First-principles data

[HSE06 ΔSCF] SiO2 on 4H-SiC(11-20), Si atom (bonded to 3 O at 1.63 to 1.64 Å and 1 Si at 2.46 Å; 1.4 Å from the defect's centre; 3.8 Å into the amorphous SiO2 from the interface) at an O vacancy (charge 0; 4.0 Å into the amorphous SiO2 from the interface) in a stack (remark: atoms' shifts narrowly missed their lab check; one small model of the interface; the frozen core made Si's shifts 12% too large in test molecules; includes this model's interface dipole): Si 2p core-level shift relative to the mean binding energy inside defect-free 4H-SiC = 1.94 eV
[PBEsol ΔSCF on HSE06 geometries] SiO2 on Si(110), Si atom (bonded to 4 O at 1.59 to 1.63 Å; 3.4 Å from the defect's centre; 2.5 Å into the amorphous SiO2 from the interface) at interstitial H (charge -1; 0.1 Å into the Si from the interface) in a stack (remark: atoms' shifts narrowly missed their lab check; one small model of the interface; the frozen core made Si's shifts 12% too large in test molecules; includes this model's interface dipole): Si 2p core-level shift relative to the mean binding energy inside defect-free Si = 2.51 eV, initial-state part of ΔE_B(Si 2p) w.r.t. the mean E_B of interior sites in the Si with the defect absent = 0.57 eV, final-state contribution to the Si 2p core-level shift relative to the mean line inside defect-free Si = 1.94 eV
[PBEsol ΔSCF on HSE06 geometries] m-phase HfO₂(001) on an amorphous SiO₂ layer, Si atom (bonded to 4 O at 1.61 to 1.64 Å; 5.7 Å into the amorphous SiO2 from the interface) in a stack (remark: atoms' shifts narrowly missed their lab check; one small model of the interface; the frozen core made Si's shifts 12% too large in test molecules): Si 2p binding energy shift relative to the average inside the amorphous SiO₂ = 0.20 eV, Si 2p binding-energy shift in the initial-state approximation, referenced to the mean line inside the amorphous SiO₂ layer = 0.22 eV, Si 2p binding-energy shift due to final-state effects (reference: average line inside the amorphous SiO₂ film) = -0.02 eV
[PBEsol ΔSCF on HSE06 geometries] SiO₂/Si₀.₇₅Ge₀.₂₅(001) strained to Si, Si atom (bonded to 1 O at 1.66 Å, 2 Si at 2.36 to 2.60 Å and 1 Ge at 2.40 Å; 1.4 Å from the defect's centre; 0.8 Å into the Si0.75Ge0.25 from the interface) at an O vacancy (charge 0; 0.3 Å into the Si0.75Ge0.25 from the interface) in a stack (remark: atoms' shifts narrowly missed their lab check; one small model of the interface; the alloy is an ordered stand-in; the frozen core made Si's shifts 12% too large in test molecules): Si 2p XPS chemical shift relative to the average binding energy inside defect-free Si₀.₇₅Ge₀.₂₅ = 1.05 eV, Si 2p initial-state shift with respect to the average binding energy in the interior of the Si₀.₇₅Ge₀.₂₅ without the defect = 0.86 eV, Si 2p final-state shift vs. the average peak position in the interior of the pristine Si₀.₇₅Ge₀.₂₅ = 0.19 eV